DFT results

compound  symmetry  method  mixing energy relative to W and Au in the Im-3m structure [meV per atom]
cubic W-Au compound WAu  Pm-3m  EAM (force field)  669.9